DFT results

r2SCAN+U run on orthorhombic Ba2CrF6 (space group Cmce) (remark: the magnetic order is undecided) finished: highest magnetic moment on any atom = 3.06 μ_B, magnetization = 0.33 T, magnetic energy difference ΔE = E_other − E_FM (lowest-energy other order) = 0.0 meV per magnetic atom
r2SCAN+rVV10 run on hexagonal Ca3ThS4 (space group P6_3/mmc) finished: density = 4.35 g/cm³, cohesive energy E_c = 5.51 eV per atom, DOS(E_F) = 0.034 per eV per atom
r²SCAN run on monoclinic LiScZrO4 (space group P2_1) finished: net magnetic moment μ = 0.0 μB/atom
r²SCAN run on monoclinic Cu3GeO5 (space group P2/m) finished: formation energy = -1.1 eV per atom
GGA-PBE run on PtSnS (space group Pmn21) finished: energy relative to competing phases = 17 meV/atom, DOS(E_F) = 0.024 per eV per atom
r2SCAN+rVV10 run on cubic K2SnCl6 (space group Fm-3m) finished: calculated bandgap energy = 2.9 eV
r2SCAN+U run on orthorhombic Sr2FeO2(CO3) (space group Amm2) finished: formation energy = -2.4 eV per atom
HSEsol run on rhombohedral RbZn3ScS5 (space group R3m) finished: calculated minimum vertical gap between the valence and conduction bands = 3.36 eV, density = 3.84 g/cm³, energy relative to competing phases = 16 meV/atom
HSE run on trigonal BaSrSn4As4 (space group P-3m1) finished: net magnetic moment μ = 0.0 μB/atom
a learned potential, which relaxed it where DFT didn't run on orthorhombic LiNi3H5 (space group Cmcm) finished: MLIP-optimized volume = 6.40 Å³/atom, formation energy (MLIP relaxation, no DFT) = -0.121 eV per atom, energy above the convex hull after relaxation with a machine-learned potential alone = 25 meV/atom
GGA-PBE run on cubic NaI (space group Fm-3m) finished: calculated bandgap energy = 3.6 eV; vs expt.: band gap = 5.9 eV (rock salt, mostly low-temperature values)
r2SCAN+D4 run on monoclinic (CO2)(C3N3Cl3) (space group C2/m) finished: calculated minimum vertical gap between the valence and conduction bands = 4.39 eV
r2SCAN+rVV10 run on Cs2SnSiI6 (space group I4/m) finished: average volume per atom = 43 Å³/atom
r²SCAN run on K3Li2CuSe3 (space group P-4m2) finished: formation energy = -1.2 eV per atom
r2SCAN+rVV10 run on rhombohedral MnTeO3 (space group R3c) finished: calculated bandgap energy = 1.9 eV
r2SCAN+U run on orthorhombic SrFe2O4 (space group Cmcm) finished: calculated bandgap energy = 2.0 eV